First-principles data

- anatase TiO₂ supercell of 8 formula units with 2 In and 1 W substituting for Ti, lowest arrangement found, stress-free, space group P1, the ideal anatase cell's axes a ≤ b, single domain at 0 K and fixed strain: DFT (LDA) (remark: the same calculation in r2SCAN+rVV10 missed its lab check; the cell is polar, so this may be a frozen ferroelectric's response) static relative permittivity εr (lowest principal value) 17.8, principal static dielectric constant ε2 (ε1 ≤ ε2 ≤ ε3) 51.6, largest principal zero-frequency dielectric constant 60.2
- Al-doped anatase TiO₂ with 2 Al substituting for Ti and 1 oxygen vacancy per 8 formula units, lowest arrangement found, (101) film at -2% biaxial strain, space group P-1, the ideal anatase cell's axes, single domain at 0 K and fixed strain: r2SCAN+rVV10 with PBEsol's Born charges and ε∞ (remark: this method missed its lab check; the anatase cell is partly reconstructed; functionals give different space groups; for one orientation of the dopants) static relative permittivity εr (lowest principal value) 14.6, principal static dielectric constant ε2 (ε1 ≤ ε2 ≤ ε3) 18.8, largest principal zero-frequency dielectric constant 22.6
- TiO₂ with a rutile-type crystal structure, (111) film at +0.5% biaxial strain, space group C2/m, the ideal rutile cell's axes a ≤ b, single domain at 0 K and fixed strain: DFT (LDA) (remark: the same calculation in r2SCAN+rVV10 missed its lab check; undoped rutile TiO2 comes out much too soft) static relative permittivity εr (lowest principal value) 198, principal static dielectric constant ε2 (ε1 ≤ ε2 ≤ ε3) 286, largest principal zero-frequency dielectric constant 454
- perovskite-type BaTiO₃ in which calcium replaces 1 of the barium atoms in 8 formula units, stress-free, space group R3m, pseudocubic axes a ≤ b ≤ c, single domain at 0 K and fixed strain: r2SCAN+rVV10 with PBEsol's Born charges and ε∞ (remark: this method missed its lab check; functionals disagree over twofold along one direction; functionals give different space groups; the cell is polar, so this may be a frozen ferroelectric's response) static relative permittivity εr (lowest principal value) 33.1, principal static dielectric constant ε2 (ε1 ≤ ε2 ≤ ε3) 85.7, largest principal zero-frequency dielectric constant 85.7
- perovskite phase of RbTaO₃, stress-free, space group Amm2, pseudocubic axes a ≤ b ≤ c, single domain at 0 K and fixed strain: r2SCAN+rVV10 with PBEsol's Born charges and ε∞ (remark: this method missed its lab check; a very soft mode makes the permittivity uncertain along one axis; functionals disagree over twofold along one direction; functionals disagree on whether it's polar; the cell is polar, so this may be a frozen ferroelectric's response; one mode may be slightly unstable; the soft mode is very sensitive to the pseudopotentials) static relative permittivity εr (lowest principal value) 60.0, principal static dielectric constant ε2 (ε1 ≤ ε2 ≤ ε3) 95.4, largest principal zero-frequency dielectric constant 5980
- layered Ruddlesden-Popper perovskite Sr₅Ti₄O₁₃, (001) film at 0% biaxial strain, space group Ccce, the ideal Ruddlesden-Popper cell's axes a ≤ b, single domain at 0 K and fixed strain: DFT (LDA) (remark: the same calculation in r2SCAN+rVV10 missed its lab check; functionals disagree on whether it's polar) static relative permittivity εr (lowest principal value) 44.3, principal static dielectric constant ε2 (ε1 ≤ ε2 ≤ ε3) 269, largest principal zero-frequency dielectric constant 306
- a (100) superlattice of rutile TiO2 and ZrO2, 2 and 2 cation planes in turn, stress-free, space group Pc, the ideal rutile cell's axes, single domain at 0 K and fixed strain: r2SCAN+rVV10 with PBEsol's Born charges and ε∞ (remark: this method missed its lab check; the cell is polar, so this may be a frozen ferroelectric's response; undoped rutile TiO2 comes out much too soft) static relative permittivity εr (lowest principal value) 34.8, principal static dielectric constant ε2 (ε1 ≤ ε2 ≤ ε3) 43.8, largest principal zero-frequency dielectric constant 50.2
- rutile TiO2 with 2 Al for Ti and 1 O vacancy in 16 formula units, lowest arrangement found, (001) film at -2% biaxial strain, space group Fmm2, the ideal rutile cell's axes a ≤ b, single domain at 0 K and fixed strain: r2SCAN+rVV10 with PBEsol's Born charges and ε∞ (remark: this method missed its lab check; the rutile cell can't hold a distortion that may lower it; functionals disagree over twofold along one direction; functionals disagree on whether it's polar; the cell is polar, so this may be a frozen ferroelectric's response; undoped rutile TiO2 comes out much too soft) static relative permittivity εr (lowest principal value) 57.5, principal static dielectric constant ε2 (ε1 ≤ ε2 ≤ ε3) 78.9, largest principal zero-frequency dielectric constant 336